DFT results

When Cu migration by the vacancy mechanism in ScAl in Pm-3m (on Al's site, paired with a vacancy of Al, rich limits set by the pure elements or spontaneous vacancies, ignoring other compounds) is calculated with PBEsol on r²SCAN geometries (remark: the same calculation in r2SCAN missed its lab check; the whole cell distorts, so it may depend on the cell's size; diffusion in real samples may be far faster), the diffusion activation energy at the equilibrium vacancy concentration under Sc-rich conditions is 3.22 eV and the diffusion activation energy at the equilibrium vacancy concentration under Al-rich conditions is 4.15 eV.
We ran r²SCAN on Re migration by the vacancy mechanism in Ni2Si in Pnma (on Ni's site, paired with a vacancy of Ni, axes b < a < c, rich limits set by the pure elements or spontaneous vacancies, ignoring other compounds) (remark: this method missed its lab check; diffusion in real samples may be far faster) and found that its diffusion activation energy at the equilibrium vacancy concentration under Ni-rich conditions is 2.84 eV and its diffusion activation energy at the equilibrium vacancy concentration under Si-rich conditions is 2.05 eV.
When Ga migration by the vacancy mechanism in HfN in Fm-3m (on Hf's site, paired with a vacancy of Hf, rich limits set by the pure elements or spontaneous vacancies, ignoring other compounds) is calculated with PBEsol on r²SCAN geometries (remark: the same calculation in r2SCAN missed its lab check; diffusion in real samples may be far faster), the diffusion activation energy at the equilibrium vacancy concentration under Hf-rich conditions is 5.39 eV and the diffusion activation energy at the equilibrium vacancy concentration under N-rich conditions is 3.49 eV.
We ran RPBE on r²SCAN geometries on Na migration by the vacancy mechanism in Ti2AlC in P63/mmc (on Al's site, paired with a vacancy of Al) (remark: the same calculation in r2SCAN missed its lab check; a structure wasn't relaxed in its final electronic state; diffusion in real samples may be far faster) and found that its equilibrium-vacancy diffusion activation energy with μ_Al set to bulk Al is 3.46 eV.
When Co migration by the vacancy mechanism in IrO2 in P42/mnm (on Ir's site, paired with a vacancy of Ir, rich limits set by the pure elements or spontaneous vacancies, ignoring other compounds) is calculated with r²SCAN (remark: this method missed its lab check; a lower path may be missing; diffusion in real samples may be far faster), the diffusion activation energy at the equilibrium vacancy concentration under Ir-rich conditions is 8.17 eV and the diffusion activation energy at the equilibrium vacancy concentration under O-rich conditions is 5.31 eV.
We ran PBEsol on r²SCAN geometries on vacancy-mediated migration of indium in Ti2N in No. 136 (substitutional on the Ti site, paired with a Ti vacancy, chemical potentials limited by the elemental phases or spontaneous vacancy formation, competing compounds neglected) (remark: the same calculation in r2SCAN missed its lab check; diffusion in real samples may be far faster) and found that its diffusion activation energy at the equilibrium vacancy concentration under Ti-rich conditions is 5.44 eV and its diffusion activation energy at the equilibrium vacancy concentration under N-rich conditions is 3.23 eV.
We ran RPBE on r²SCAN geometries on vacancy-mediated migration of manganese in MoP in No. 187 (substitutional on the P site, paired with a P vacancy, chemical potentials limited by the elemental phases or spontaneous vacancy formation, competing compounds neglected) (remark: the same calculation in r2SCAN missed its lab check; an upper bound; diffusion in real samples may be far faster) and found that its diffusion activation energy at the equilibrium vacancy concentration under Mo-rich conditions is 3.23 eV and its diffusion activation energy at the equilibrium vacancy concentration under P-rich conditions is 4.49 eV.
We ran optB86b-vdW on r²SCAN geometries on vacancy-mediated migration of zirconium in Mo2C in No. 60 (substituting for Mo, with an Mo vacancy partner, cell setting a < c < b, rich conditions bounded by the elemental phases or by spontaneous vacancy formation, other compounds neglected) (remark: the same calculation in r2SCAN missed its lab check; diffusion in real samples may be far faster) and found that its diffusion activation energy at the equilibrium vacancy concentration under Mo-rich conditions is 5.31 eV and its diffusion activation energy at the equilibrium vacancy concentration under C-rich conditions is 5.03 eV.
We ran RPBE on r²SCAN geometries on vacancy-mediated migration of potassium in W in No. 229 (on the W sublattice, in a pair with one W vacancy) (remark: the same calculation in r2SCAN missed its lab check on differences between solutes) and found that its activation energy of diffusion with equilibrium vacancies is 4.25 eV and its Q at fixed vacancy concentration is 1.01 eV.
We ran optB86b-vdW on r²SCAN geometries on vacancy-mediated migration of calcium in RuTi in No. 221 (substitutional on the Ti site, paired with a Ti vacancy, chemical potentials limited by the elemental phases or spontaneous vacancy formation, competing compounds neglected) (remark: the same calculation in r2SCAN missed its lab check; may not be converged with the cell's size; an upper bound; diffusion in real samples may be far faster) and found that its diffusion activation energy at the equilibrium vacancy concentration under Ru-rich conditions is 4.54 eV and its diffusion activation energy at the equilibrium vacancy concentration under Ti-rich conditions is 6.07 eV.
When Ca migration by the vacancy mechanism in ZrSi2 in Cmcm (on Si's site, paired with a vacancy of Si, axes c < a < b, rich limits set by the pure elements or spontaneous vacancies, ignoring other compounds) is calculated with r²SCAN (remark: this method missed its lab check; diffusion in real samples may be far faster), the diffusion activation energy at the equilibrium vacancy concentration under Zr-rich conditions is 0.80 eV and the diffusion activation energy at the equilibrium vacancy concentration under Si-rich conditions is 1.59 eV.